crystal	theory	remark	result
gas-phase reaction [Al(SiMe3)3]2 → 2 Al(SiMe3)3	PBE0-D3(BJ)	not checked against measurements	dissociation enthalpy at 298 K 150.4 kJ/mol; reaction entropy at 298 K and 1 bar 310 J/(mol K)
gas-phase reaction Ti2F8 → 2 TiF4	ωB97M(2)//PBE0-D3(BJ)	not checked against measurements	dissociation enthalpy at 298 K 37.6 kJ/mol
gas-phase reaction [Y(OMe)3]2 → 2 Y(OMe)3	r²SCAN-D4//PBE0-D3(BJ)	not checked against measurements	dissociation enthalpy at 298 K 247.3 kJ/mol
gas-phase reaction [GaMe2I]2 → 2 GaMe2I	ωB97M-V//PBE0-D3(BJ)	-	dissociation enthalpy at 298 K 92.1 kJ/mol; Gibbs energy of reaction at 298 K and 1 bar 38 kJ/mol; Gibbs energy of reaction at 500 K and 1 bar 0.0 kJ/mol; Gibbs energy of reaction at 700 K and 1 bar -37 kJ/mol
gas-phase reaction [In(vinyl)Cl2]2 → 2 In(vinyl)Cl2	PBE0-D3(BJ)	not checked against measurements	dissociation enthalpy at 298 K 122.1 kJ/mol; reaction entropy at 298 K and 1 bar 177 J/(mol K)
gas-phase reaction Mo2O2Cl8 → 2 MoOCl4	ωB97M(2)//PBE0-D3(BJ)	not checked against measurements	dissociation enthalpy at 298 K 48.7 kJ/mol
gas-phase reaction [GaCl2(NEt2)]2 → 2 GaCl2(NEt2)	CCSD(T)//PBE0-D3(BJ)	not checked against measurements	dissociation enthalpy at 298 K 249.4 kJ/mol
gas-phase reaction [CaH2]2 → 2 CaH2	ωB97M-V//PBE0-D3(BJ)	not checked against measurements	dissociation enthalpy at 298 K 214.2 kJ/mol; Gibbs energy of reaction at 298 K and 1 bar 167 kJ/mol; Gibbs energy of reaction at 500 K and 1 bar 135 kJ/mol; Gibbs energy of reaction at 700 K and 1 bar 104 kJ/mol
gas-phase reaction Co2Cl4 → 2 CoCl2	ωB97M(2)//PBE0-D3(BJ)	not checked against measurements; a ground state's spin is unsure	dissociation enthalpy at 298 K 124.8 kJ/mol
gas-phase reaction [Y(OEt)3]2 → 2 Y(OEt)3	ωB97M(2)//PBE0-D3(BJ)	not checked against measurements	dissociation enthalpy at 298 K 275.7 kJ/mol
the gas-phase reaction [BH2(NEt2)]2 → 2 BH2(NEt2)	ωB97M(2)//PBE0-D3(BJ)	not checked against measurements	dissociation enthalpy at 298 K 87.6 kJ/mol
gas-phase reaction [BeI2]2 → 2 BeI2	r²SCAN-D4//PBE0-D3(BJ)	not checked against measurements	dissociation enthalpy at 298 K 89.5 kJ/mol
gas-phase reaction [GaCl2(NMe2)]2 → 2 GaCl2(NMe2)	PBE0-D3(BJ)	not checked against measurements	dissociation enthalpy at 298 K 232.6 kJ/mol; reaction entropy at 298 K and 1 bar 221 J/(mol K)
gas-phase reaction [Sc(vinyl)3]2 → 2 Sc(vinyl)3	ωB97M(2)//PBE0-D3(BJ)	not checked against measurements	dissociation enthalpy at 298 K 182.1 kJ/mol
gas-phase reaction [Re(CO)5]2 → 2 Re(CO)5	CCSD(T)//PBE0-D3(BJ)	not checked against measurements; the dimer is a loose pair	dissociation enthalpy at 298 K 258.2 kJ/mol
the gas-phase reaction [Ge(NMe2)2]2 → 2 Ge(NMe2)2	CCSD(T)//PBE0-D3(BJ)	not checked against measurements	dissociation enthalpy at 298 K 88.6 kJ/mol
gas-phase reaction [Ga(tBu)3]2 → 2 Ga(tBu)3	ωB97M-V//PBE0-D3(BJ)	the dimer is a loose pair	dissociation enthalpy at 298 K 40.9 kJ/mol; Gibbs energy of reaction at 298 K and 1 bar -16 kJ/mol; Gibbs energy of reaction at 500 K and 1 bar -58 kJ/mol; Gibbs energy of reaction at 700 K and 1 bar -100 kJ/mol
gas-phase reaction [ZnH(NH2)]2 → 2 ZnH(NH2)	r²SCAN-D4//PBE0-D3(BJ)	not checked against measurements	dissociation enthalpy at 298 K 134.9 kJ/mol
gas-phase reaction [ScH3]2 → 2 ScH3	ωB97M(2)//PBE0-D3(BJ)	not checked against measurements	dissociation enthalpy at 298 K 257.3 kJ/mol
gas-phase reaction [V(NCO)4]2 → 2 V(NCO)4	ωB97M-V//PBE0-D3(BJ)	not checked against measurements; a ground state's spin is unsure	dissociation enthalpy at 298 K 66.1 kJ/mol; Gibbs energy of reaction at 298 K and 1 bar -9 kJ/mol; Gibbs energy of reaction at 500 K and 1 bar -60 kJ/mol; Gibbs energy of reaction at 700 K and 1 bar -111 kJ/mol
gas-phase reaction [Ga(SiH3)3]2 → 2 Ga(SiH3)3	r²SCAN-D4//PBE0-D3(BJ)	not checked against measurements	dissociation enthalpy at 298 K 109.4 kJ/mol
gas-phase reaction [GaEt]2 → 2 GaEt	PBE0-D3(BJ)	-	dissociation enthalpy at 298 K 55.7 kJ/mol; reaction entropy at 298 K and 1 bar 156 J/(mol K)
gas-phase reaction [LiF]2 → 2 LiF	ωB97M-V//PBE0-D3(BJ)	-	dissociation enthalpy at 298 K 250.4 kJ/mol; Gibbs energy of reaction at 298 K and 1 bar 209 kJ/mol; Gibbs energy of reaction at 500 K and 1 bar 181 kJ/mol; Gibbs energy of reaction at 700 K and 1 bar 153 kJ/mol
gas-phase reaction [GaMe2Cl]2 → 2 GaMe2Cl	r²SCAN-D4//PBE0-D3(BJ)	-	dissociation enthalpy at 298 K 110.8 kJ/mol